First-principles data

r2SCAN+rVV10 predicts that M-antimony(III) oxyfluoride has an elastic constant C44 of 33.1 GPa, an elastic constant C55 of 21.1 GPa and an elastic constant C66 of 13.0 GPa.
r2SCAN gives BaRh₃In₂ (P6/mmm, hexagonal) an elastic constant C11 of 153 GPa, an elastic constant C12 of 52.8 GPa, an elastic constant C13 of 89.1 GPa, an elastic constant C33 of 217 GPa and an elastic constant C44 of 59.0 GPa.
r2SCAN+rVV10 gives Ba₅PtAs₂O (Cmc2₁, orthorhombic) an elastic constant C11 of 74.4 GPa, an elastic constant C12 of 30.0 GPa, an elastic constant C13 of 33.5 GPa, an elastic constant C22 of 43.6 GPa, an elastic constant C23 of 20.0 GPa and an elastic constant C33 of 36.7 GPa.
r2SCAN predicts that MnNi₂Zn₂ (C2/m, monoclinic) has an elastic constant C11 of 227 GPa, an elastic constant C12 of 135 GPa, an elastic constant C13 of 81.9 GPa, an elastic constant C22 of 193 GPa, an elastic constant C23 of 108 GPa and an elastic constant C33 of 251 GPa.
r2SCAN+rVV10 gives CuAl(SO₄)₂Cl·14H₂O (P-1, triclinic) an elastic constant C45 of -0.3 GPa, an elastic constant C46 of 0.7 GPa and an elastic constant C56 of 1.3 GPa.
r2SCAN predicts that lead-tin yellow type I (P4₂/mbc, tetragonal) has an elastic constant C11 of 64.5 GPa, an elastic constant C12 of 62.0 GPa, an elastic constant C13 of 32.9 GPa, an elastic constant C33 of 147 GPa, an elastic constant C44 of 19.3 GPa and an elastic constant C66 of 36.6 GPa.
r2SCAN gives Fe₇C₃ (Pnma, orthorhombic) an elastic constant C11 of 364 GPa, an elastic constant C12 of 175 GPa, an elastic constant C13 of 177 GPa, an elastic constant C22 of 388 GPa, an elastic constant C23 of 184 GPa and an elastic constant C33 of 396 GPa.
r2SCAN predicts that Sc₄CoNi₂ (R-3m, rhombohedral) has an elastic constant C11 of 145 GPa, an elastic constant C12 of 58.7 GPa, an elastic constant C13 of 66.9 GPa, an elastic constant C33 of 122 GPa, an elastic constant C44 of 59.9 GPa and an elastic constant C14 of 20.7 GPa.